Within DFT-PBEsol, W-site Cd in orthorhombic WP (site fraction 1/16) is found to have a density of states within about 0.4 eV of the Fermi energy of 0.465 states/eV per atom.